compound & system & functional & remark & relative energy of the corresponding bulk phase (bulk rutile, P42/mnm, taken as zero) [meV per cation] \\
\hline
a free-standing (001) film of 4 cation layers cut from α-PbO2-type (Pbcn) GeO2 & indexed on a 4.3 × 5.3 × 4.8 Å cell, bare & LDA on r2SCAN+rVV10 geometries & not checked against measurements & 91.3 \\